r²SCAN, against HSE06's band edges gives interstitial N in Be2SnSiP4 (space group I-4) a donor energy level below the bottom of the conduction band of 0.58 eV, an acceptor level above the VBM of 1.05 eV and a deepest defect level measured from the nearest band edge of 0.58 eV.